Calculated properties

When one Se atom on free-standing graphene with a four-atom hole (one C and its three neighbours) (transition-state structure for through-plane transport) is calculated with r2SCAN+rVV10 (remark: bonds of the sheet break open), the separation from the middle plane of the host sheet is 0.00 angstrom, the net atomic charge of Se from Bader analysis is 0.67 e, the magnetic moment in the PAW sphere of Se is 0.00 Bohr magnetons, the shortest distance between the guest Se and the C atoms of the sheet is 1.79 angstrom, the greatest distance by which a membrane atom is displaced is 0.49 angstrom and the deformation energy E_def of the sheet is 2.02 eV.
We ran HISS on a nearest-neighbor P_N–Ga_i pair in wurtzite gallium nitride [P63mc, #186] (spin-polarized, total moment 0 μB at charge state +3 and 1 μB at charge state +2, not the lowest-energy structure but a metastable one at charge state +3) (remark: one charge is never the lowest (negative U); this method missed its lab check) and found that its triple donor level (3+/2+) above Ev is 2.20 eV and its triple donor level (3+/2+) below Ec is 1.86 eV.
We ran r2SCAN+rVV10 on the reaction La-O + NH3 → La-NH2 + H-O of one molecule with one La-O bond in amorphous-phase La2Si2O7 (one representative 2.64 Å La–O bond, attacked La bonded to 8 O, leaving O bonded to 1 Si and 3 La at 94°, 98° and 113° to the bond, product state) (remark: a learned potential made the glass; other bonds change too; the attacked bond doesn't fully break) and found that its separation between the La under attack and the departing O is 2.74 angstrom, its La–N distance (attacked atom to the molecule's N) is 2.46 angstrom, its N(molecule)–H(transferred) distance is 3.72 angstrom and its r(leaving O···transferred H) is 1.05 angstrom.
We ran HSE06 on r2SCAN geometries on an O atom (bonded to 1 Ga and 2 Zn at 1.83 to 1.95 Å) in amorphous Ga-Zn mixed oxide with a molar Ga-to-Zn ratio of 2:1 (quenched structure 8, no defects) (remark: such values missed their lab check; a learned potential made the glass) and found that its ¹⁷O NMR quadrupolar coupling parameter C_Q is 5.35 MHz.
When an O atom (bonded to 3 In and 1 Zn; to 4 In without the defect; 3.85 Å from the defect) at an O vacancy holding two H (charge +2; as one H on metal and a hydroxyl; the missing O was bonded to 3 In and 1 Ga; nearest metals Ga at 1.8 Å, In at 2.2 Å, In at 2.5 Å, In at 2.8 Å and In at 3.6 Å) in amorphous In-Ga-Zn oxide (In:Ga:Zn = 10:1:1) is calculated with LAK on r2SCAN geometries (remark: such values missed their lab check; a learned potential made the glass; includes a lasting rearrangement of the glass), the ¹⁷O NMR quadrupolar coupling parameter C_Q is -2.08 MHz.
We ran rev-vdW-DF2 on Si3H8 adsorbed on Ni/Si-terminated NiSi(111) precovered with 1.9 Me-amd per nm² (1.54 nm² cell, Me-amd: N,N'-dimethylacetamidinate) (remark: this method missed its lab check on clean surfaces; the layer rearranges into a higher form than its reference, and a lower one may exist; an adsorbed state may be short-lived; it may split as it lands; the search may have missed a lower arrangement of the layer) and found that its adsorption energy E_ads (negative = bound) is -0.49 eV.
When vacancy-assisted yttrium migration in iridium oxide (IrO2) [P42/mnm, #136] (substituting for Ir, as a complex with a vacant Ir site) is calculated with RPBE on r2SCAN geometries (remark: not checked against measurements; a structure wasn't relaxed in its final electronic state; activation energies built on it missed their lab check), the migration barrier Em (∥ [001]) is 4.03 eV, the upper limit on the migration energy for diffusion in all three dimensions is 4.03 eV and the highest saddle-point energy for solute jumps, relative to the most stable solute–vacancy pair is 2.53 eV.
When the gas-phase abstraction Cu(Me-amd) + O → Cu(CH3NC(CH2)NCH3) + OH (Me-amd: N,N'-dimethylacetamidinate) is calculated with CCSD(T)//ωB97X-D3(BJ) (remark: the same calculation in ωB97M-V missed its lab check on transition metals' reaction enthalpies), the ΔHr(T = 298 K) is -22.0 kJ/mol.
We ran HSE06 ΔSCF on r2SCAN geometries on an O atom (neighbours Ga at 1.86 Å (which has 5 O), Ga at 1.87 Å (4 O), Zn at 1.92 Å (4 O); 3.73 Å from the defect) at interstitial H (charge -1; as H on metal; nearest metals Zn at 1.6 Å, Ga at 1.9 Å, Ga at 3.0 Å, Ga at 3.1 Å and Ga at 3.2 Å) in non-crystalline In–Ga–Zn oxide with [In]:[Ga]:[Zn] = 1:2:1 (remark: not checked against measurements; a learned potential made the glass; usually not the lowest form at this charge; without the cell's charged background, about 0.2 eV higher per unit of positive charge) and found that its O 1s core-level shift (CLS) from the mean O binding energy in the pristine film is -0.53 eV.
We ran HSE06 on r2SCAN geometries on an O atom (bonded to 2 Ga and 1 Zn; 3.22 Å from the defect) at interstitial H (charge -1; as a hydroxyl; nearest metals Ga at 2.5 Å, Ga at 2.8 Å, Ga at 2.8 Å, Ga at 2.8 Å and Zn at 3.2 Å) in amorphous Ga-Zn mixed oxide with a molar Ga-to-Zn ratio of 5:1 (remark: such values missed their lab check; a learned potential made the glass; metals trap two of the electrons) and found that its ¹⁷O NMR quadrupolar coupling parameter C_Q is 4.54 MHz.
When a surface Hf atom (bonded to 6 O, and to O of the adsorbate; 2.0 Å below the adsorbate-free surface's top heavy atom) beside intact adsorbed iPrOH on hydroxylated monoclinic HfO2(-111), with 2.3 terminal OH, 2.3 bridging OH and 2.3 H2O per nm² (coverage 0.76 per nm²) is calculated with PBEsol ΔSCF on r2SCAN+rVV10 geometries (remark: its lab check passed, but had no case like this; less sure for a transition metal in a compound), the Hf 4f7/2 CLS relative to the substrate component is 0.26 eV.
We ran r2SCAN+rVV10//rev-vdW-DF2 on the surface step Cu(P(CH3)3)_ads → Cu_ads + P(CH3)3_ads on Al/Cu-terminated θ-CuAl2(101) (remark: this method puts whole depositions too far uphill) and found that its energy of reaction with all species adsorbed separately is 0.28 eV.
We ran GGA-PBEsol on an ordered alloy formed by replacing 1 out of every 8 N atoms with B in titanium nitride (TiN) [Fm-3m, #225] (neutral Ti8N7B cell of symmetry Fm-3m, in tension along [100], other stresses relaxed) (remark: not checked against measurements; earlier instabilities weren't tested; the pure host has one before its peak; too small to tell from the k-mesh's error) and found that its change in ideal tensile strength relative to the pure host is -1.3 %.
We ran RPBE//rev-vdW-DF2 on the elementary step RuCl4(ads) → RuCl3(ads) + Cl(ads) on CsCl-structured RuSi(110) terminated by both Ru and Si, at N(CH3)2 precoverage of 4.1 nm⁻² (periodic surface cell of 0.97 square nanometres) (remark: the surface itself rearranges; the layer rearranges into a higher form than its reference, and a lower one may exist; an adsorbed state may be short-lived; the saddle has no imaginary mode on a rigid slab; the reactant is unbound in this method, so this means little) and found that its activation energy from the adsorbed reactant is 0.00 eV.
We ran r2SCAN on HSE06 geometries on a nearest-neighbor Al_Si–Sc_Si pair in 4H-silicon carbide (4H polytype, charge -1, spin 1/2, on the hexagonal site of Si and the quasi-cubic site of Si, about Cs symmetry, nucleus: Al with 4 C at 1.95 to 1.99 Å, part of the defect, 1.99 Å from the atom with the most spin) and found that its ²⁷Al CQ is 5.77 MHz and its N↑ − N↓ in the atom's Voronoi cell is 0.005 electrons.
We ran HSE06 on r2SCAN geometries on an O atom (bonded to 1 In and 2 Ga; 3.83 Å from the defect) at interstitial H (charge -1; as H on metal; nearest metals In at 1.8 Å, Ga at 2.9 Å, Ga at 3.0 Å, Ga at 3.2 Å and Ga at 3.3 Å) in amorphous In-Ga mixed oxide with a molar In-to-Ga ratio of 1:1 (remark: such values missed their lab check; a learned potential made the glass; usually not the lowest form at this charge) and found that its ¹⁷O NMR quadrupolar coupling parameter C_Q is 5.84 MHz.